Calculated properties

Within B3LYP-D4/C-PCM, the third transition state in the aqueous cleavage of the Si-O bond of SiF3-OSi(CH3)3 (a cluster model of a silylated oxide or low-k film) by HF (3 further explicit waters, etchant at 1 mol/L, associative path; at this point: Si-O breaks and H transfer) is found to have a d(Si–O) for the bond to the leaving group of 3.087 angstrom and a magnitude of the imaginary frequency ν‡ of 59 cm-1.